Computed values

crystal  space group  functional  result
Sc6InGaAl4N12  Cm  HSE06  calculated direct gap E$_{g}$,dir 3.625 eV
Ba$_{4}$CuAgIn$_{2}$O$_{8}$  I4/mmm, #139  r2SCAN  mean atomic volume 19 A^3/atom
Fe$_{2}$Al$_{3}$Si  Fd$\bar{3}$m, #227  r2SCAN  N(E) within ~0.4 eV of E$_{F}$ 0.532 states/eV per atom
Ir$_{3}$RuO$_{8}$  R$\bar{3}$, #148  r2SCAN  mean atomic volume 10 A^3/atom